DFT results

When Rb3Zr2P5S18 in Cc, no. 9 is calculated with r²SCAN+rVV10, the effective mass of holes in the b direction is 4.4 m_0 and the m_h* along a is 5.2 m_0.
We ran r²SCAN+U+rVV10 on InVCl4 in C2/c, no. 15 and found that its ΔE_f is -1.3 eV/atom.
When KAgTe in P6_3/mmc, no. 194 is calculated with r²SCAN+rVV10, the theoretical direct gap E_g^dir is 0.97 eV and the theoretical electronic band gap E_g with SOC included is 0.82 eV.
When Ba5Cr5O14 in C2/m is calculated with r²SCAN+U, the average electron effective mass is 5.40 m_0.